DFT results

[GGA-PBEsol] Hf2Ti3Pt (space group #166): DOS near E_F (about ±0.2 eV) = 1.263 states/eV per atom, G_H = 55.71 GPa, E_VRH = 148.1 GPa, elastic constant C11 = 203.2 GPa, elastic constant C12 = 90.48 GPa, elastic constant C13 = 120.1 GPa
[mBEEF] WFe (space group #65): DOS near E_F (about ±0.2 eV) = 1.049 states/eV per atom